First-principles data

Crystal	Case	Theory	Remark	Defect correlation energy U_eff [eV]
nitrogen-on-oxygen substitutional defect in InGaZnO4 (amorphous, low density, 4.75 g/cm³)	at an O site originally bonded to Ga at 1.81 Å, In at 2.05 Å, In at 2.21 Å	HISS	a learned potential made the glass; not checked against measurements, and a related check on crystals missed; a single hole may be bound too weakly; one site in one model; may include the glass's own relaxation	1.14